DFT results

r²SCAN+rVV10 run on TiMoCu₂ (space group P-6m2, no. 187), at the lattice parameters of TiTaCu₂ (remark: doubtful) finished: average vF = 2.643 10⁵ m/s